DFT results

At the HSEsol level, a sheet of MoW2S3Se3 (remark: doubtful: it includes the strain energy of another functional's geometry) shows a ΔE_mix vs. isostructural 2D WSSe and 2D MoSSe of -1.921 meV atom⁻¹.